Computed values

crystal & symmetry & case & method & result \\
\hline
zircon-type LuVO$_{4}$ & I4$_{1}$/amd, #141 & (110) surface, d$_{slab}$ = 9.9 Å & PBEsol & mean nearest-neighbour distance 1.789 Å; film thickness t from the outermost nuclear positions 9.344 Å; shortest interatomic distance 1.698 Å \\
rock-salt ScN & Fm$\bar{3}$m, #225 & neutral $\mathrm{V_{Sc}}$ defect, supercell size: 32 atoms, chemical potential limit: Sc-rich & MACE-MPA-0 (machine-learned potential) & formation energy E$_{f}$ 8.49 eV \\
ThCr2Si2-type BaRh$_{2}$As$_{2}$ & - & (101) surface, d$_{slab}$ = 7.7 Å & r2SCAN & N(E) within ~0.2 eV of E$_{F}$ 0.257 states/eV per atom \\
CdHgZnTe3 & Imm2 & - & PET-MAD-S 1.6 (machine-learned potential) & volume 32.9 Å3/atom \\